{"formula": "(001) intermetallic ScZn2 surface", "sg": "I41/amd", "case": "11.8 Å film", "xc": "PET-OMat-S (machine-learned potential)", "surface energy γ [J/m²]": 0.85}
{"formula": "hafnium titanium nitride (HfTiN)", "sg": "Pmn21", "case": "(100)-oriented surface, 6.2 Å film", "xc": "DFT-PBEsol", "surface energy γ [J/m²]": 2.69}
{"formula": "(100) intermetallic NaYBi surface", "sg": "I4/mmm", "case": "7.2 Å film", "xc": "SevenNet-0 (machine-learned potential)", "surface energy γ [J/m²]": 0.44}
{"formula": "tantalum tungsten silicide (TaWSi4)", "sg": "Cmmm", "case": "(010)-oriented surface, 15.9 Å film", "xc": "PW91", "remark": "doubtful: it includes the strain energy of another functional's geometry", "surface energy γ [J/m²]": 2.14}
{"formula": "(11-20) Sr2H3I surface", "sg": "P-3m1", "case": "8.5 Å film", "xc": "DFT (LDA)", "remark": "doubtful: it includes the strain energy of another functional's geometry", "surface energy γ [J/m²]": 0.55}
{"formula": "(11-20) AlInNSb surface", "sg": "P3m1", "case": "3.9 Å film", "xc": "DFT-PBEsol", "surface energy γ [J/m²]": 0.24}
{"formula": "strontium magnesium nitride (SrMg2N2)", "sg": "P-3m1", "case": "(11-20)-oriented surface, 7.3 Å film", "xc": "WC", "remark": "doubtful: it includes the strain energy of another functional's geometry", "surface energy γ [J/m²]": 1.38}
{"formula": "(010) W3GeSi5 surface", "sg": "Fmm2", "case": "20.7 Å film", "xc": "PET-OMat-S (machine-learned potential)", "surface energy γ [J/m²]": 2.04}
{"formula": "gallium(III) phosphate (GaPO4)", "sg": "I-4", "case": "(100)-oriented surface, 4.9 Å film", "xc": "DFT-PBE", "remark": "doubtful: it includes the strain energy of another functional's geometry", "surface energy γ [J/m²]": 0.83}
{"formula": "(001) NaCl-type strontium monosulfide surface", "case": "17.7 Å film", "xc": "PET-OMAD-S (machine-learned potential)", "surface energy γ [J/m²]": 0.42}
{"formula": "(100) α-rubidium tetrafluoroaluminate surface", "sg": "P4/mbm", "case": "5.2 Å film", "xc": "PET-MAD-S 1.6 (machine-learned potential)", "surface energy γ [J/m²]": 0.52}
{"formula": "(100) AlIn2As2Sb surface", "sg": "Imm2", "case": "6.4 Å film", "xc": "DFT (LDA)", "surface energy γ [J/m²]": 0.68}
{"formula": "WMoN2", "sg": "P3m1", "case": "(11-20) surface, 5.8 Å film", "xc": "DFT (r2SCAN)", "remark": "doubtful: it includes the strain energy of another functional's geometry", "surface energy γ [J/m²]": 1.33}
{"formula": "barium palladium oxide (Ba2PdO3)", "sg": "Immm", "case": "(100)-oriented surface, 3.9 Å film", "xc": "DFT-PBE", "surface energy γ [J/m²]": 0.56}
{"formula": "ScAlN2", "sg": "R3m", "case": "(11-20) surface, 9.8 Å film", "xc": "DFT (r2SCAN)", "surface energy γ [J/m²]": 1.52}
{"formula": "(010) Cd3SeTe2 surface", "sg": "Imm2", "case": "6.9 Å film", "xc": "PET-MAD-S 1.6 (machine-learned potential)", "surface energy γ [J/m²]": 0.31}
{"formula": "wurtzite MgTe", "sg": "P63mc", "case": "(10-10) surface, 8.0 Å film", "xc": "PET-OMAD-S (machine-learned potential)", "surface energy γ [J/m²]": 0.30}
{"formula": "(010) Ta3CN2 surface", "sg": "Imm2", "case": "4.5 Å film", "xc": "PET-OMAD-S (machine-learned potential)", "surface energy γ [J/m²]": 3.39}
{"formula": "LuNi2B2C", "sg": "I4/mmm", "case": "(100) surface, 3.4 Å film", "xc": "DFT (r2SCAN)", "remark": "doubtful: it includes the strain energy of another functional's geometry", "surface energy γ [J/m²]": 2.41}
{"formula": "(010) intermetallic Pd2Ga surface", "sg": "Pnma", "case": "8.2 Å film", "xc": "PET-OMat-S (machine-learned potential)", "surface energy γ [J/m²]": 1.32}
{"formula": "(0001) corundum-type dititanium trioxide surface", "case": "9.3 Å film", "xc": "DFT (LDA)", "remark": "doubtful: it includes the strain energy of another functional's geometry", "surface energy γ [J/m²]": 2.19}
{"formula": "SnZnSeTe", "sg": "R3m", "case": "(11-20) surface, 8.1 Å film", "xc": "DFT-PBEsol", "surface energy γ [J/m²]": 0.15}
{"formula": "(110) intermetallic PtNiCu2 surface", "sg": "Pmm2", "case": "8.5 Å film", "xc": "MACE-MPA-0 (machine-learned potential)", "surface energy γ [J/m²]": 1.40}
{"formula": "(110) Co2Si-type distrontium germanide surface", "case": "6.6 Å film", "xc": "MACE-MPA-0+D3(BJ) (machine-learned potential)", "surface energy γ [J/m²]": 0.64}
{"formula": "molybdenum monophosphide (MoP)", "sg": "P63/mmc", "case": "(10-10)-oriented surface, 11.0 Å film", "xc": "DFT-PBE", "remark": "doubtful: it includes the strain energy of another functional's geometry", "surface energy γ [J/m²]": 1.39}
{"formula": "Ga3Al2P2As3", "sg": "Imm2", "case": "(100) surface, 8.0 Å film", "xc": "DFT-PBE", "surface energy γ [J/m²]": 0.68}
{"formula": "aluminium nitride (AlN)", "sg": "Fm-3m", "case": "(110)-oriented surface, 8.6 Å film", "xc": "DFT-PBE", "surface energy γ [J/m²]": 3.27}
{"formula": "(11-20) beta-tellurium(VI) oxide surface", "case": "7.6 Å film", "xc": "DFT-PBE", "surface energy γ [J/m²]": 1.01}
{"formula": "(0001) D019 Co3Mo surface", "sg": "P63/mmc", "case": "4.1 Å film", "xc": "MACE-MPA-0 (machine-learned potential)", "surface energy γ [J/m²]": 2.41}
{"formula": "zirconium nickel arsenide (ZrNi4As2)", "sg": "P42/mnm", "case": "(001)-oriented surface, 9.3 Å film", "xc": "DFT-PBE", "remark": "doubtful: it includes the strain energy of another functional's geometry", "surface energy γ [J/m²]": 1.55}
{"formula": "GaAlNAs", "sg": "P3m1", "case": "(11-20) surface, 7.0 Å film", "xc": "PET-OMat-S (machine-learned potential)", "surface energy γ [J/m²]": -0.04}
{"formula": "calcium magnesium hydride (CaMgH4)", "sg": "P21/m", "case": "(100)-oriented surface, 5.8 Å film", "xc": "DFT (LDA)", "surface energy γ [J/m²]": 1.15}